Simulation summary

Within PBEsol, Ru2GeSi (space group P4/mmm) is found to have a mean atomic volume of 12.9 A^3/atom. CuAu-ordered Ga2PAs (space group P-4m2) (-3% biaxial strain in the (001) plane) was studied in r²SCAN, where its energy relative to the unstrained structure equals 17.89 meV per atom and its half-trace of the in-plane stress tensor (compression negative) equals -4.569 GPa.